First-principles data

CaNiSn (P21/c) | DFT (r2SCAN) | volume: 22.4 Å³ per atom